Simulation summary

* amorphous-phase GeSe2, one CO2 molecule, at the migration bottleneck of one glass model, centred 2.13 Å from the nearest atom before gas insertion, tightest contact 2.97 Å from guest O to host Se: r2SCAN+rVV10 (remark: not checked against measurements; a learned potential made the glass) activation energy of permeability (peak of the lowest-barrier path across the glass, gas-phase reference) 0.28 eV, energy barrier for diffusion along the easiest path through the glass (highest point minus lowest-energy site) 0.76 eV, zero-point energy (ZPE) correction to the energy barrier for permeation 0.02 eV